compound; case; functional; remark; elastic modulus C44 [GPa]; elastic modulus C55 [GPa]; elastic modulus C66 [GPa]
polar orthorhombic (Pca21) ZrO2 with Ge on 6.25% of the cation sites; (001) film at -3% biaxial strain, one quasi-random Zr30Ge2O64 cell, single domain, axis 1 the long one and 3 along the polarization as counted from fluorite; r2SCAN; not checked against measurements; 87; 87; 136
polar orthorhombic (Pca21) HfO2 with N on 3.12% of the anion sites and compensating vacancies on 1.56% of the O sites; unstressed Hf32O61N2 supercell, single-domain, long axis labelled 1, positive 3 along the polarization relative to the fluorite parent phase; r2SCAN+rVV10; not checked against measurements; 93; 94; 131
aluminum-doped HfO2 in the polar Pca2_1 phase, Al on 6.25% of cation sites with compensating V_O on 1.56% of O sites; (001)-oriented film, ε = +1% (biaxial), one Hf30Al2O63 special quasirandom structure, monodomain, x1 along the long cell axis, x3 along P referenced to fluorite; PBEsol; not checked against measurements; 72; 55; 93
indium-doped HfO2 in the polar Pca2_1 phase, In on 6.25% of cation sites with compensating V_O on 1.56% of O sites; (001)-oriented film, ε = 0% (biaxial), one Hf30In2O63 special quasirandom structure, monodomain, x1 along the long cell axis, x3 along P referenced to fluorite; LDA; not checked against measurements; 90; 91; 127
polar orthorhombic (Pca21) Hf0.5Zr0.5O2 with Ba on 3.12% of the cation sites and compensating vacancies on 1.56% of the O sites; (001) film at -1% biaxial strain, one quasi-random Zr16Hf15BaO63 cell, single domain, axis 1 the long one and 3 along the polarization as counted from fluorite; PBEsol; not checked against measurements; 85; 87; 122
Y,Ge-codoped polar orthorhombic (Pca2_1) ZrO2 with Y on 6.25% and Ge on 3.12% of the cation sites and compensating vacancies on 1.56% of the O sites; σ = 0, Zr29Y2GeO63 SQS (one configuration), monodomain, direction 1 = longest axis, direction 3 = +P defined from the fluorite structure; r2SCAN; not checked against measurements; 70; 62; 99
gadolinium-doped Hf0.5Zr0.5O2 in the polar Pca2_1 phase, Gd on 6.25% of cation sites with compensating V_O on 1.56% of O sites; (111)-oriented film, ε = -1% (biaxial), one Hf15Zr15Gd2O63 special quasirandom structure, monodomain, x1 along the long cell axis, x3 along P referenced to fluorite; r2SCAN+rVV10; not checked against measurements; 88; 86; 122
HfO2:(Ta,N) in the polar Pca2₁ phase, 12.5% cation-site Ta and 6.25% anion-site N; σ = 0, Hf28Ta4O60N4 SQS (one configuration), monodomain, direction 1 = longest axis, direction 3 = +P defined from the fluorite structure; PBEsol; not checked against measurements; 90; 93; 133
Hf0.5Zr0.5O2 (Pca2₁) doped with C at 12.5% of the cation sublattice; σ = 0, Hf14Zr14C4O64 SQS (one configuration), monodomain, direction 1 = longest axis, direction 3 = +P defined from the fluorite structure; r2SCAN; not checked against measurements; 56; 61; 74
ZrO2 (Pca2₁) doped with Ti at 12.5% of the cation sublattice; (111)-oriented film, ε = +2% (biaxial), one Zr28Ti4O64 special quasirandom structure, monodomain, x1 along the long cell axis, x3 along P referenced to fluorite; PBEsol; not checked against measurements; 68; 23; 80
Pca2₁ ZrO2; single-domain (011) epitaxial film at -2% in-plane biaxial strain, 1 ∥ long axis, 3 ∥ polarization defined relative to the fluorite phase; LDA; not checked against measurements; 86; 101; 141
HfO2 (Pca2₁) doped with Ce at 6.25% of the cation sublattice; σ = 0, Hf30Ce2O64 SQS (one configuration), monodomain, direction 1 = longest axis, direction 3 = +P defined from the fluorite structure; PBEsol; not checked against measurements; 88; 87; 126